r2SCAN predicts that He_i migration in Ta (P42/mnm) (remark: not checked against measurements) has a classical energy barrier to three-dimensional migration (no ZPE) of 0.51 eV and a migration energy for three-dimensional diffusion including zero-point energy of 0.52 eV.
PBEsol on rescaled r²SCAN geometries predicts that F_i migration in TiTaN2 (I41/amd) (remark: not checked against measurements; the real crystal is probably full of vacancies, unlike this ideal one) has a classical energy barrier to three-dimensional migration (no ZPE) of 0.88 eV and a ZPE-corrected 3D migration barrier (ZPE from r2SCAN) of 0.87 eV.
RPBE on rescaled r²SCAN geometries gives C_i migration in VSi2 (P6222) (remark: not checked against measurements; reaching this path from the most stable site may cost more) a classical energy barrier to three-dimensional migration (no ZPE) of 1.15 eV and a ZPE-corrected 3D migration barrier (ZPE from r2SCAN) of 1.13 eV.
PBEsol on rescaled r²SCAN geometries gives F_i migration in NbC (Fm-3m) (in its equilibrium configuration F kicks out a host C atom and occupies its site) (remark: not checked against measurements) a classical energy barrier to three-dimensional migration (no ZPE) of 2.22 eV and a ZPE-corrected 3D migration barrier (ZPE from r2SCAN) of 2.23 eV.
PBEsol on rescaled r²SCAN geometries predicts that Cl migration by the interstitial mechanism in WC (P-6m2) (at rest Cl takes a site of C and pushes that atom out) (remark: not checked against measurements; the small cell strains the interstitial, raising its energy; the small cell strains the saddle, raising its energy; a lower path may have been missed) has a classical energy barrier to three-dimensional migration (no ZPE) of 4.73 eV and a ZPE-corrected 3D migration barrier (ZPE from r2SCAN) of 4.72 eV.
RPBE on rescaled r²SCAN geometries predicts that He migration by the interstitial mechanism in TiAlN2 (I41/amd) (remark: not checked against measurements) has a classical energy barrier to three-dimensional migration (no ZPE) of 0.31 eV and a ZPE-corrected 3D migration barrier (ZPE from r2SCAN) of 0.29 eV.
r2SCAN predicts that I_i migration in Ni3Al (Pm-3m) (in its equilibrium configuration I kicks out a host Al atom and occupies its site) (remark: not checked against measurements; run without spin, though r2SCAN would give the crystal moments; the lowest interstitial has a host atom off its site, which may take a high barrier to reach; in the undisturbed crystal it would dissolve less, bind to vacancies much more strongly and perhaps move faster; the small cell strains the interstitial, raising its energy; the small cell strains the saddle, raising its energy; reaching this path from the most stable site may cost more) has a classical energy barrier to three-dimensional migration (no ZPE) of 1.34 eV and a migration energy for three-dimensional diffusion including zero-point energy of 1.33 eV.
RPBE on rescaled r²SCAN geometries predicts that Cl migration by the interstitial mechanism in Ta2C (P-3m1) (at rest Cl takes a site of C and pushes that atom out) (remark: not checked against measurements; the lowest interstitial has a host atom off its site, which may take a high barrier to reach; in the undisturbed crystal it would dissolve less, bind to vacancies more strongly and perhaps move faster; one hop wasn't confirmed by a DFT saddle, so a barrier may be higher; reaching this path from the most stable site may cost more) has a classical energy barrier to three-dimensional migration (no ZPE) of 3.54 eV and a ZPE-corrected 3D migration barrier (ZPE from r2SCAN) of 3.53 eV.
PBEsol on rescaled r²SCAN geometries gives Cl_i migration in Ni3Si (Pm-3m) (remark: not checked against measurements; the small cell strains the interstitial, raising its energy; the small cell strains the saddle, raising its energy; reaching this path from the most stable site may cost more) a classical energy barrier to three-dimensional migration (no ZPE) of 0.15 eV and a ZPE-corrected 3D migration barrier (ZPE from r2SCAN) of 0.13 eV.
RPBE on rescaled r²SCAN geometries gives I_i migration in RhSi (Pnma) (in its equilibrium configuration I kicks out a host Si atom and occupies its site) (remark: not checked against measurements; the lowest interstitial has a host atom off its site, which may take a high barrier to reach; the small cell strains the interstitial, raising its energy; the small cell strains the saddle, raising its energy; a lower path may have been missed) a classical energy barrier to three-dimensional migration (no ZPE) of 2.74 eV and a ZPE-corrected 3D migration barrier (ZPE from r2SCAN) of 2.73 eV.
PBEsol on rescaled r²SCAN geometries gives Cl_i migration in MoSi2 (I4/mmm) (Cl kicks out Si and takes its lattice site en route) (remark: not checked against measurements) a classical energy barrier to three-dimensional migration (no ZPE) of 1.75 eV and a ZPE-corrected 3D migration barrier (ZPE from r2SCAN) of 1.72 eV.
RPBE on rescaled r²SCAN geometries gives He_i migration in RuO2 (P42/mnm) (remark: not checked against measurements; run without spin, though r2SCAN would give the crystal moments) a classical energy barrier to three-dimensional migration (no ZPE) of 1.42 eV and a ZPE-corrected 3D migration barrier (ZPE from r2SCAN) of 1.44 eV.